NiAsSe in P213, P substituting for Se, 1 in 8 / MACE-MPA-0 (machine-learned potential) / substitution energy: 0.07 eV
Sn2GeSiO8 in Cmmm, Al substitutional on Sn, 1 out of 4 / SevenNet-l3i5 (machine-learned potential) / substitution energy: -2.60 eV
Al4PAs2Sb in Pmm2, Se substitutional on P, 1 out of 4 / revPBE (remark: doubtful: it includes the strain energy of another functional's geometry) / substitution energy: 0.85 eV
La2O3 in P-3m1, F substitutional on O (6-fold site), -1% (0001) epitaxial strain, dopant fraction 1/18 / LDA (remark: doubtful: it includes the strain energy of another functional's geometry) / substitution energy: 0.82 eV
NaAgCl2 in P4/mmm, S substitutional on Cl (next to 4 Ag and 2 Na), 1 out of 16 / PBE (remark: doubtful: it includes the strain energy of another functional's geometry) / substitution energy: 1.62 eV
Ni3Pb2S2 in R-3m, Cd substituting for Pb (8-fold site), 1 in 8 / PET-MAD-S 1.6 (machine-learned potential) / substitution energy: -0.03 eV
SnGeSi in P3m1, In substitutional on Ge (next to 1 Ge and 3 Sn), 1 out of 8 / r2SCAN / substitution energy: 0.59 eV
HfNbAlC in P-3m1, N substitutional on C (next to 6 Nb), 1 out of 8 / r2SCAN (remark: doubtful: it includes the strain energy of another functional's geometry) / substitution energy: -0.80 eV
Na2MoO4 in I41/amd, F substitutional on O, 1 out of 16 / PBEsol / substitution energy: 0.85 eV
Ag3AsO4 in P-43n, Ge substitutional on As, 1 out of 4 / PBE (remark: doubtful) / substitution energy: -0.20 eV
Ta4NbC5 in C2/m, B substitutional on C (next to 6 Ta), 1 out of 15 / MACE-MPA-0 (machine-learned potential) / substitution energy: -0.29 eV
InAlO2 in P63/mmc, Pt substituting for In, 1 in 8 / PBEsol (remark: doubtful) / substitution energy: 0.17 eV
WSeS in P-6m2, P substitutional on S (site 2 of 2), 1 out of 12 / vdW-DF (remark: doubtful: it includes the strain energy of another functional's geometry) / substitution energy: 1.84 eV
Ga2AlN3 in Cmc21, Pb substitutional on Al, 1 out of 4 / PBEsol / substitution energy: 6.33 eV
Au2InGa2 in P63/mmc, Cd substitutional on In, 1 out of 6 / PBE / substitution energy: 0.17 eV
Cs2Na2TeS in P4mm, Sb substitutional on S, 1 out of 4 / PBE / substitution energy: 2.47 eV
HfSSe in P-6m2, As substitutional on Se, 1 out of 8 / r2SCAN+D3(BJ) / substitution energy: 2.12 eV
zinc-blende InSb in F-43m, As substituting for Sb, 1 in 16 / PBE (remark: doubtful) / substitution energy: -0.14 eV
zinc-blende GaAs in F-43m, B substitutional on Ga, 1 out of 16 / r2SCAN / substitution energy: 1.58 eV
trigonal Te in P3121, Bi substituting for Te, under +1.2% of biaxial strain in the (0001) plane, 1 in 27 / PBE+D3(BJ) / substitution energy: -0.22 eV
Sc2InAlN4 in C2/m, Ga substituting for Al, 1 in 4 / AM05 (remark: doubtful: it includes the strain energy of another functional's geometry) / substitution energy: 2.00 eV
CoAg2Al3 in P3m1, Ge substitutional on Al (site 3 of 3), 1 out of 12 / PBE / substitution energy: 0.56 eV
Y2Ni2SiTe in R3m, Hf substitutional on Y (site 1 of 2), 1 out of 8 / LDA / substitution energy: 0.54 eV
CuPt-type InAlP2, Sn substitutional on In, 1 out of 7 / LDA / substitution energy: 1.14 eV